Calculated properties

[transition-state theory on r2SCAN+rVV10 (no better than guessing on published processes)] clean TiN(100) versus amorphous SiO₂ with a surface OH density of 4.1 per nm², initial uptake of MoOCl4 after the inhibitor (dimethylamino)trimethylsilane (100 Pa; a layer with a one-molecule gap in each cell wherever it stays), precursor at 10 Pa (remark: this method missed its lab check on sticking probabilities; first steps on ideal surfaces, not a film's selectivity; one patch of a glass that a learned potential made; the slab has a lower form; this approach missed its lab check on selectivity): log₁₀(r(TiN(100))/r(SiO₂)), T = 250 °C = 7.3